First-principles data

We ran HSE06 on an O vacancy in the interfacial region of orthorhombic Hf0.5Zr0.5O2(100) on amorphous Al2O3 (1.9 Å from interface 2 in a-Al2O3, coordinated by 3 Al) (remark: one site in one model; shallow levels aren't counted; a lower structure may be missing) and found that its most stable charge state for E_F at the valence band maximum of orthorhombic Hf0.5Zr0.5O2 is 2 e and its favoured charge state with the Fermi level at the conduction band edge of orthorhombic Hf0.5Zr0.5O2 is 0.00 e.
We ran r2SCAN on a V_O–H complex near the o-Hf0.5Zr0.5O2(100)/a-SiO2 interface (d = 3.0 Å from interface 1, in the o-Hf0.5Zr0.5O2 region) (remark: one site in one model; shallow levels aren't counted; the passivant doesn't stay bonded at the defect; a nearby site is lower; a lower state of another sort isn't counted; includes a wider rearrangement of the stack; its depth differs with its charge) and found that its most stable charge state for E_F at the valence band maximum of orthorhombic Hf0.5Zr0.5O2 is 3 e and its favoured charge state with the Fermi level at the conduction band edge of orthorhombic Hf0.5Zr0.5O2 is -1 e.